According to HSE06, Cd2 Pb1 S1 Se3 Zn1 (Pm) has a formation energy of -0.6 eV per atom.
At the rMS-RPBEl level, Al5 Ir4 Rh1 (P4/mmm) (remark: doubtful: it includes the strain energy of another functional's geometry) shows a formation energy of -1.0 eV per atom.
At the optB88-vdW level, N2 S1 Ti2 (Cmc2₁) (remark: doubtful: it includes the strain energy of another functional's geometry) shows a formation energy of -1.5 eV per atom.
At the r2SCAN+rVV10 level, an ultrathin sheet of Hf1 S4 Sn1 (C2/c) (1L) (remark: doubtful: it includes the strain energy of another functional's geometry) shows a formation energy of -1.1 eV per atom.
According to SCAN+rVV10, Ag3 Ni3 Sn2 (R-3m) (remark: doubtful: it includes the strain energy of another functional's geometry) has a formation energy of 0.0 eV per atom.
According to HSE06, VNbO4 (I41/a) (remark: doubtful: it includes the strain energy of another functional's geometry) has a formation energy of -2.7 eV per atom.
At the PBEsol level, TbScGe (I4/mmm) shows a formation energy of -0.7 eV per atom.
At the MACE-MPA-0 (machine-learned potential) level, Br2 Ca3 O4 Si1 (P-1) shows a formation energy of -2.9 eV per atom.